DFT results

ωB97M-V/SMD//B3LYP-D4 run on hydrolytic splitting of the BF2-OSi(OH)3 cluster (borosilicate glass model) at its B-O linkage by H3O⁺ in acidic aqueous solution, microsolvated by 3 extra waters, 1 mol/L etchant, associative route (remark: this method missed its lab check) finished: ΔGPC relative to isolated reactants (T = 25 °C) = 9.4 kJ/mol
PBE0-D3(BJ)/SMD//B3LYP-D4 run on breaking of the Si-O bond in a cluster model of SiO2, Si(OH)3-OSi(OH)2F, on reaction with HF in the aqueous phase, microsolvated by 3 extra waters, 1 mol/L etchant, associative route (remark: this method missed its lab check) finished: ΔGPC relative to isolated reactants (T = 25 °C) = 0.7 kJ/mol
PBE0-D3(BJ)/SMD//B3LYP-D4 run on HF-induced splitting of YCl2(H2O)-OY(OH)2(H2O) (Y2O3 model cluster) at its Y–O bond with H3O⁺ as co-reactant under aqueous conditions, 3 additional explicit water molecules, 1 M preassociated etchant, incoming ligand binds to the metal first (remark: this method missed its lab check; includes the metal's uptake of water; the metal may hold too few waters; forms with a further bridge, which can be much lower, were left out) finished: ΔGPC relative to isolated reactants (T = 25 °C) = -184.7 kJ/mol
LC-ωPBE-D3(BJ)/SMD//B3LYP-D4 run on NH4⁺-assisted cleavage by F⁻ of the Si–O bond in a Si(OSiH3)(OH)2-OH cluster representing SiO2 in water, associative reaction path, 1 M etchant as a preformed complex, 3 added explicit waters (remark: this method missed its lab check) finished: ΔGPC relative to isolated reactants (T = 25 °C) = 22.2 kJ/mol
r2SCAN-D4/SMD//B3LYP-D4 run on the aqueous cleavage of the Si-O bond of SiF3-OSi(OH)3 (a cluster model of SiO2) by HF2⁻, 4 further explicit waters, etchant at 1 mol/L, associative path (remark: this method missed its lab check) finished: ΔGPC relative to isolated reactants (T = 25 °C) = -56.5 kJ/mol
PBE0-D3(BJ)/SMD//B3LYP-D4 run on water attack facilitated by NH3(aq) on the SiN_x model cluster Si(NH2)(OH)2-N(SiH3)2 with rupture of the Si–N bond, microsolvated by 3 extra waters, 1 mol/L etchant, associative route (remark: this method missed its lab check) finished: ΔGPC relative to isolated reactants (T = 25 °C) = -25.5 kJ/mol
LC-ωPBE-D3(BJ)/SMD//B3LYP-D4 run on the aqueous cleavage of the Si-H bond of Si(CH3)3-H (a cluster model of hydrogen-rich SiC or SiCO) by F⁻, 3 further explicit waters, etchant at 1 mol/L, associative path (remark: this method missed its lab check) finished: ΔGPC relative to isolated reactants (T = 25 °C) = 12.3 kJ/mol
PBE0-D3(BJ)/SMD//B3LYP-D4 run on breaking of the Zr-O bond in a cluster model of ZrO2, Zr(OH)F2-OZr(OH)3, on reaction with HF in the aqueous phase, 3 additional explicit water molecules, 1 M etchant, pathway in which the metal first binds the incoming group (remark: this method missed its lab check; includes the metal's uptake of water; the metal may hold too few waters; forms with a further bridge, which can be much lower, were left out) finished: ΔGPC relative to isolated reactants (T = 25 °C) = -81.1 kJ/mol
r2SCAN-D4/SMD//B3LYP-D4 run on breaking of the Si-Ge bond in a cluster model of SiGe, Si(OH)3-Ge(SiH3)3, on reaction with HF in the aqueous phase, microsolvated by 3 extra waters, 1 mol/L etchant, associative route (remark: this method missed its lab check) finished: ΔGPC relative to isolated reactants (T = 25 °C) = -85.6 kJ/mol
r2SCAN-D4/SMD//B3LYP-D4 run on H3PO4-assisted hydrolysis of the Si–O bond in the SiO2 cluster model SiF3-OSiH3 in aqueous solution, microsolvated by 3 extra waters, 1 mol/L etchant, associative route (remark: this method missed its lab check) finished: ΔGPC relative to isolated reactants (T = 25 °C) = 17.6 kJ/mol
LC-ωPBE-D3(BJ)/SMD//B3LYP-D4 run on aqueous cleavage of the Si-Ge bond of Si(OH)2-Ge on an edge of a ten-atom cage cut from silicon and capped with H, as on a (100) face, with Si elsewhere (a cluster model of SiGe) by F⁻, microsolvated by 3 extra waters, 1 mol/L etchant, associative route (remark: this method missed its lab check) finished: ΔGPC relative to isolated reactants (T = 25 °C) = -31.3 kJ/mol
ωB97M-V/C-PCM//B3LYP-D4 run on Si–O bond cleavage in Si(OSiH3)3-OH (a cluster model of SiO2) by F⁻ in aqueous solution, microsolvated by 3 extra waters, 1 mol/L etchant, associative route (remark: this method missed its lab check) finished: ΔGPC relative to isolated reactants (T = 25 °C) = 84.0 kJ/mol